DFT results

| Formula | Space group | Case | Method | Remark | Result |
|---|---|---|---|---|---|
| LiTaO3 | R3c | LiNbO3-type structure, in tension along [0001], other stresses relaxed | r2SCAN meta-GGA | past the first instability in r2SCAN | volumetric strain at a tensile strain of 15% 8.3 %; volumetric strain at a tensile strain of 17.5% 10.2 %; volumetric strain at a tensile strain of 20% 12.5 %; volumetric strain at a tensile strain of 22.5% 15.0 %; volumetric strain at a tensile strain of 25% 17.5 %; volumetric strain at a tensile strain of 27.5% 20.3 % |
| copper | Fm-3m, #225 | one-dimensional strain normal to (110), laterally clamped | r2SCAN meta-GGA | - | volumetric strain at a tensile strain of 1.2% 1.2 %; volumetric strain at a tensile strain of 3% 3.0 %; volumetric strain at a tensile strain of 6% 6.0 %; volumetric strain at a tensile strain of 9% 9.0 %; volumetric strain at a tensile strain of 12% 12.0 % |